First-principles data

Formula & Space group & Method & Reflectance (450 nm) [%] & Reflectance (550 nm) [%] & Reflectance (633 nm) [%] & Reflectance (650 nm) [%] \\
\hline
La$_2$ScZnO & #123 & DFT-r2SCAN & 53 & 61 & 59 & 57 \\
Y$_2$AgIn$_2$ & #38 & DFT-r2SCAN & 44 & 46 & 50 & 49 \\
ordered YMg$_{0.5}$Zn$_{1.5}$Pt$_2$ & #115 & DFT-r2SCAN & 42 & 61 & 62 & 61 \\
CaSn$_5$ & #65 & DFT-r2SCAN & 73 & 74 & 77 & 77 \\
ScPdCu$_4$ & #216 & DFT-r2SCAN & 57 & 52 & 56 & 56 \\
ErNi2Si2 & I4/mmm & DFT-r2SCAN & 38 & 41 & 50 & 52 \\
Mg$_3$Pd$_{12}$Sb & #123 & DFT-r2SCAN & 61 & 60 & 60 & 60 \\
In$_5$Bi & #155 & DFT-r2SCAN & 87 & 86 & 86 & 86 \\
Sc$_4$MgC$_2$Te & #187 & DFT-r2SCAN & 36 & 40 & 37 & 37 \\
LuCuSi & #194 & DFT-r2SCAN & 36 & 58 & 65 & 65 \\
Sc$_2$TaIr$_5$B$_2$ & #127 & DFT-r2SCAN & 51 & 52 & 52 & 51 \\
YPtAg2 & I4/mmm & DFT-r2SCAN & 47 & 49 & 45 & 44 \\
IrGe & #62 & DFT-r2SCAN & 46 & 44 & 43 & 43 \\
MgPt6Ge & P4/mmm & DFT-r2SCAN & 64 & 61 & 61 & 61 \\
HfMn$_4$Ga & #216 & DFT-r2SCAN & 52 & 62 & 64 & 64 \\
EuRh$_2$Ge$_2$ & #139 & DFT-r2SCAN & 43 & 46 & 49 & 50 \\
Ca$_2$Ir$_3$PdGa$_4$ & #115 & DFT-r2SCAN & 56 & 62 & 62 & 62 \\
BaSrCa$_2$Cu & #123 & DFT-r2SCAN & 54 & 50 & 57 & 59 \\
BaPt$_2$Al$_9$ & #141 & DFT-r2SCAN & 62 & 61 & 63 & 64 \\
Mg$_4$ZnSn$_3$ & #123 & DFT-r2SCAN & 82 & 76 & 79 & 81 \\
Ti$_2$Si$_2$AsSe & #99 & DFT-r2SCAN & 52 & 51 & 49 & 49 \\
Nb$_2$CoSi$_2$ & #71 & DFT-r2SCAN & 47 & 51 & 53 & 53 \\
ZrNbMo14 & Cmmm & DFT-r2SCAN & 59 & 60 & 61 & 62 \\
Ca2Cu2Sn & C2/c & DFT-r2SCAN & 53 & 60 & 60 & 60 \\
Zr$_2$CuSi$_2$ & #12 & DFT-r2SCAN & 46 & 49 & 50 & 50 \\
LaRhGeSi & #11 & DFT-r2SCAN & 45 & 46 & 47 & 48 \\
Ni7Ga & P-6m2 & DFT-r2SCAN & 60 & 68 & 66 & 66 \\
Hf$_2$SeS$_2$ & #71 & DFT-r2SCAN & 27 & 23 & 45 & 45 \\
V$_3$Mo$_3$B$_4$ & #38 & DFT-r2SCAN & 50 & 55 & 59 & 59 \\
Pt5AgP2 & Immm & DFT-r2SCAN & 48 & 52 & 52 & 52 \\
AgTeSe3 & C2/m & r2SCAN+rVV10 & 38 & 36 & 32 & 32 \\
MgIn$_4$Bi & #63 & DFT-r2SCAN & 83 & 82 & 82 & 82 \\